At the r2SCAN+rVV10 level, a shorted capacitor of wurtzite Al0.67Sc0.33N (0001) between Ti-ended TiN(111) electrodes (8 cation planes thick, ordered alloy with zigzag chains of the rarer cation, rock-salt TiN strained to fit the film, single domain, with 1/3 F added for each outermost cation at its top interface, polarized away from the top interface, at the interface that the polarization points toward) (remark: not checked against measurements; the electrode is strained by up to 5.6%; an interface reacted) shows a Sc(film)–Ti(electrode) contacts per unit interface area of 25.3 per nm², a closest Sc(film)···Ti(electrode) contact of 2.78 Å, a mean interfacial bond length between film Sc and electrode Ti of 3.69 Å, an Al(film)–Ti(electrode) contacts per unit interface area of 21.7 per nm², a closest Al(film)···Ti(electrode) contact of 3.01 Å and a mean interfacial bond length between film Al and electrode Ti of 3.03 Å.